Computed values

Q: What does HISS give for interstitial O near the orthorhombic HfO2(100)/amorphous SiO2 interface (5.6 Å into the orthorhombic HfO2 from interface 2, bonded to 3 Hf + 1 O at charge 0, bonded to 3 Hf at charge -2) (remark: one site in one model; the same calculation in HSE06 missed its lab check)?
A: The Et − EV (0/-2, o-HfO2) is 2.96 eV.